Compound  Space group  Case  Method  Remark  Result  experiment
TiSiGe(100) slab  C2/m  13.7 Å thick film  CHGNet 0.3.0 (machine-learned potential)  -  surface energy 0.84 J/m²  -
BaMg2Tl  Fm-3m  -  PET-OMat-S (machine-learned potential)  -  shear modulus (Hill average) 7.77 GPa; Young's modulus (Hill average) 20.85 GPa; elastic constant C11 32.79 GPa; elastic constant C12 16.65 GPa; elastic constant C44 7.57 GPa; Poisson's ratio (Hill average) 0.342  -
Mg2Zn3O5  Cm  -  PBEsol  -  mean distance from Zn to its 4 nearest neighbours 1.979 Å  -
C49-titanium disilicide(100) slab  -  5.3 Å thick film  PBEsol  -  work function 4.43 eV  TiSi2 (Fddd): work function 3.95 eV
γ-InSe  R3m  sheet, 3 layers  r²SCAN+D4  -  ionization potential 5.75 eV  -
BiSbSeTe2  R3m  2D sheet, 1L  LDA  -  calculated smallest direct gap 1.026 eV  -
In3P2As  Imm2  -  PET-OMAD-S (machine-learned potential)  -  lowest optical phonon at the zone centre (negative if imaginary) 58.36 cm⁻¹  -
HfMoSe4  P-3m1  Sb substituting for Se (site 2 of 4), 4.17% Sb  PBE+D3(BJ)  -  lattice constant a 3.419 Å; lattice constant c 25.76 Å; mean distance from the doped site to its 3 nearest neighbours 3.063 Å; change in volume per atom -0.499 %  -
clinosafflorite (cobalt diarsenide)  -  (010) surface, 11.6 Å thick film  PBEsol  -  ionization potential 4.98 eV  -
Heusler MnNi2Sb  Fm-3m  -  PBEsol  -  net moment 0.96 μB per atom  saturation moment per atom 0.825 μB
Sr2HfTiO6  I4/m  -  PBEsol  -  lattice constant a 5.600 Å; lattice constant c 8.042 Å  -
ordered Ta0.5Nb0.5C  R-3m  Sc(Ta), 1 out of 8  PBEsol  -  density of states within about 0.4 eV of the Fermi level 0.327 states/eV per atom  -
ordered AlAs0.25P0.75  Cm  -  r2SCAN  doubtful: it includes the strain energy of another functional's geometry  energy of formation -0.71 eV per atom  -
AlSc2N3  C2/m  -  PBE  -  volume 10.6 Å³ per atom  -
thallium tetrafluoroaluminate  I4/mcm  Zn(Al), 1 out of 4  LDA  doubtful: it includes the strain energy of another functional's geometry  substitution energy 7.28 eV  -
Y3In2Al2GaN8  Cm  Ca(Y) (site 3 of 3), 1 out of 6  PBE  doubtful: it includes the strain energy of another functional's geometry  substitution energy 2.19 eV  -
Ge2P2Te  P-3m1  2D sheet, 1L  PBE+D3(BJ)  -  mean distance to the nearest neighbour 2.430 Å; height between the outermost atoms 7.702 Å; lattice constant a 3.611 Å  -
fcc tin(111) slab  -  11.2 Å thick film  r2SCAN  -  surface energy 0.28 J/m²  Sn (I41/amd): mean surface energy 0.68 J/m² (at the melting point)
delafossite CuRhO2(11-20) slab  R-3m  6.1 Å thick film  r2SCAN  -  surface energy 1.48 J/m²  -
NbMo2S6  Cm  -  LDA  -  calculated band gap 0.00 eV  -
TiSn3S8  R-3m  -  r2SCAN  -  lattice constant a 7.371 Å; lattice constant c 17.48 Å  -
ordered GeSe0.5Te0.5(010) slab  Cm  8.1 Å thick film  r2SCAN  -  ionization potential 5.08 eV  -
Al3As2Sb  P3m1  neutral v(Al) (next to 4 As), 24-atom supercell, referenced to the pure elements  LDA  doubtful  defect formation energy 3.61 eV  -
rock-salt PbTe  Fm-3m  (110) surface, 9.1 Å film  revPBE  -  calculated band gap 0.91 eV  bulk PbTe (rock-salt, Fm-3m): band gap 0.3 eV